First-principles data

InN in F-43m, neutral H interstitial, 32-atom cell by PBE => max. displacement of host atoms 0.276 angstrom
LaSb2 in Cmce, (110) surface, 4.4 Å film by PBEsol => surface energy per unit area 0.56 J/m2
ordered Ta0.5Nb0.5N in Pmm2, neutral Ta vacancy, 32-atom cell, from the pure elements by AM05 (remark: doubtful: it includes the strain energy of another functional's geometry) => E_form 4.21 eV
Tl2InGaSe4 in I-42m by r2SCAN => ρ 6.785 g/cm³, mean nearest-neighbour distance 2.692 angstrom, average distance between In and its 4 nearest neighbours 2.617 angstrom, average distance between Ga and its 4 nearest neighbours 2.445 angstrom
Pt2GeSi, (100) film, about 8 Å thick ({110} on the underlying tetragonal axes), with Sn for the outermost Ge by LDA => DOS near EF (about ±0.2 eV) 0.360 states/eV per atom
Zn3SSeTe in P3m1, (11-20) facet, 8.2 Å film by PBE => mean nearest-neighbour distance 2.402 angstrom, vertical distance between the film's topmost and bottommost nuclei 7.106 angstrom, minimum interatomic distance 2.287 angstrom
CoNiSi4 in P4/mmm, Ag-on-Ni substitution, 1 in 4 by PBE => unit-cell edge length a 3.854 angstrom, cell parameter along the c axis 5.472 angstrom, mean distance between the dopant and its 8 nearest neighbours 2.509 angstrom, atomic volume change ΔΩ/Ω0 4.289 %
ordered NiGa0.5Al0.5 in Fm-3m, (110) facet, 4.1 Å film by PBEsol => surface energy per unit area 1.64 J/m2
rock-salt LaS in Fm-3m, (001) surface, 17.4 Å film by PET-OMat-S (machine-learned potential) => surface energy per unit area 0.51 J/m2
GeSi5 in I-4m2, neutral Si-on-Ge antisite, 30-atom cell, Si-rich by AM05 (remark: doubtful: it includes the strain energy of another functional's geometry) => E_form 0.00 eV
Sc6B2TlSn in Fm-3m by PBEsol => enthalpy of formation -0.52 eV per atom
cubic aluminum antimonide, (110) facet, 19.6 Å film by r2SCAN (remark: doubtful: it includes the strain energy of another functional's geometry) => surface energy per unit area 0.66 J/m2
hafnium silicate (HfSiO4) in Cmmm, P-on-O substitution (next to 1 Si), 12.5% P by PBEsol (remark: doubtful: the moment doesn't fit the electron count, so bands are partly filled on this k-mesh) => net spin magnetization integrated over the cell 0.897 μB, largest atomic spin magnetic moment 0.294 μB
Bi2FeAlO6 in R3, Ti-on-Bi substitution (site 1 of 2), 1 in 8 by PBEsol => net spin magnetization integrated over the cell 19 μB, largest atomic spin magnetic moment 3.895 μB
Rb4Cl3F in Pm-3m by SevenNet-0 (machine-learned potential) => average volume per atom 34.7 Å3/atom
Ga2NAs in R3m, (11-20) surface, 7.1 Å film by PBE+D3 => electron affinity χ 4.35 eV